Simulation summary

Q: What does rev-vdW-DF2//r²SCAN+rVV10 give for tBuCOOH adsorbed on diamond(100)-(2×1), with one H on each dimer atom (adsorbed without dissociation, 0.99/nm²) (remark: not checked against measurements)?
A: The ΔE$_{ads}$ (negative means binding) is -0.36 eV.

Q: What does ωB97M(2)//PBE0-D3(BJ) give for the gas-phase reaction [BCl2(OMe)]2 → 2 BCl2(OMe) (remark: not checked against measurements)?
A: The dissociation enthalpy ΔH at 298 K is 38.6 kJ mol⁻¹.

Task: estimate the rev-vdW-DF2 result for MoCp(CO)2(NO) adsorbed on Mo(110) precovered with 1.1 (Cp) per nm² (surface cell area 1.75 nm²) (remark: it may split as it lands).
Answer: q$_{Bader}$(ads) -2.99 e, ΔWF on adsorption -0.27 eV and highest harmonic vibrational frequency of the adsorbate 3158 cm⁻¹

Q: What does ωB97X-D3(BJ) give for gaseous Ag(O2CH) (name: (formato)silver)?
A: The zero-point energy is 0.623 eV, the lowest harmonic vibrational wavenumber is 167 cm⁻¹ and the highest ν$_{harm}$ is 3032 cm⁻¹.